DFT results

HfSi (Cmmm) (Amm2 symmetry before relaxation) was studied in MS2 (remark: doubtful: it includes the strain energy of another functional's geometry), where its energy relative to the Cmmm structure equals 0.46 meV/atom.

Within PW91, FeCo (R-3m) (remark: doubtful: it includes the strain energy of another functional's geometry) is found to have an energy relative to the Cmmm structure of 71.76 meV/atom.